Computed values

When IGZO [R3m] (uniaxial [1-100] strain of -1.5%) is calculated with PET-OMat-S (machine-learned potential), the total energy per atom referenced to zero strain is 1.318 meV per atom and the σ (uniaxial, tension positive) is -2.269 GPa.
When SrCaS2 [P4/mmm] (+1.5% equibiaxial strain in (001)) is calculated with r²SCAN, the total energy per atom referenced to zero strain is 4.494 meV per atom and the half-trace of the in-plane stress tensor (compression negative) is 1.922 GPa.
We ran r²SCAN on Al6P5As [P-4m2] (uniaxial [001] strain of -0.8%) and found that its total energy per atom referenced to zero strain is 0.379 meV per atom and its σ (uniaxial, tension positive) is -0.718 GPa.
When PtAg3 [Pm-3m] (+3% uniaxial deformation along [111], cell otherwise fixed) is calculated with EAM (force field), the total energy per atom referenced to zero strain is 8.713 meV per atom and the σ (uniaxial, tension positive) is 5.399 GPa.
When TiPdGe [P-62m] (+3.6% biaxial (0001) strain at constant perpendicular cell length) is calculated with SevenNet-0 (machine-learned potential), the total energy per atom referenced to zero strain is 33.40 meV per atom and the half-trace of the in-plane stress tensor (compression negative) is 8.751 GPa.
When In5P4Sb [I-4m2] (-2% biaxial strain in the (001) plane) is calculated with PET-OMAD-S (machine-learned potential), the total energy per atom referenced to zero strain is 5.232 meV per atom and the half-trace of the in-plane stress tensor (compression negative) is -1.552 GPa.
We ran PET-OMAD-S+D3(BJ) (machine-learned potential) on β-Ga2Se3 [Cc] (+1.6% biaxial strain in the (001) plane, other dimensions held) and found that its total energy per atom referenced to zero strain is 3.301 meV per atom and its half-trace of the in-plane stress tensor (compression negative) is 1.380 GPa.
When Sr2GeO4 [I4/mmm] (+2% biaxial strain in the (001) plane, other dimensions held) is calculated with PET-MAD-S 1.6 (machine-learned potential), the total energy per atom referenced to zero strain is 8.521 meV per atom and the half-trace of the in-plane stress tensor (compression negative) is 4.973 GPa.